At the r2SCAN+U level, NpAm₆O₁₂ (R3̄) shows a states at the Fermi level of 0.47 per eV per atom.
At the DFT-r2SCAN level, Mn₅Rh₆Sb (Immm) shows a states at the Fermi level of 0.49 per eV per atom.
At the r2SCAN+rVV10 level, YSb₂ (Pnma) shows a states at the Fermi level of 0.55 per eV per atom.
According to DFT-r2SCAN, La₂ScIr₄Sb₃ (P4̄m2) has a states at the Fermi level of 0.53 per eV per atom.
According to DFT-r2SCAN, Sc₂Rh₅B₄ (Fmmm) has a states at the Fermi level of 0.33 per eV per atom.
At the DFT-r2SCAN level, TiIr₄Zn₂Sn (P4/mmm) shows a states at the Fermi level of 0.24 per eV per atom.
According to DFT-r2SCAN, Ta₄Ru (I4/m) has a states at the Fermi level of 0.57 per eV per atom.
At the DFT-r2SCAN level, LaTi2Al20 (Fd-3m) shows a states at the Fermi level of 0.31 per eV per atom.
At the DFT-r2SCAN level, Y₃Cu₄Sn₂Si₂ (Immm) shows a states at the Fermi level of 0.21 per eV per atom.
According to DFT-r2SCAN, Sc₂Zn₃Ge (Pmm2) has a states at the Fermi level of 0.58 per eV per atom.
According to DFT-r2SCAN, Zr3PtAl3 (Cmcm) has a states at the Fermi level of 0.54 per eV per atom.
According to DFT-r2SCAN, V2Ru5Ir (Amm2) has a states at the Fermi level of 1.04 per eV per atom.
At the DFT-r2SCAN level, Sr₂Pd₆Sb (C2/m) shows a states at the Fermi level of 0.51 per eV per atom.
At the DFT-r2SCAN level, NiMnTe₆ (R3̄) shows a states at the Fermi level of 0.56 per eV per atom.
According to DFT-r2SCAN, Y₂Co₃NiGe₄ (P4̄m2) has a states at the Fermi level of 0.64 per eV per atom.
According to r2SCAN+rVV10, KPaS2 (R-3m) has a states at the Fermi level of 0.52 per eV per atom.